Computed values

Calculations on Hf-site Y adjacent to Hf-site Ca in m-hafnium oxide with HSE06 (remark: the host may rearrange around Ca_Hf–Y_Hf(0); the host may rearrange around Ca_Hf(0)) yield a binding energy (positive if they attract) (Ca_Hf(0) + Y_Hf(0) → Ca_Hf–Y_Hf(0)) of 0.80 eV.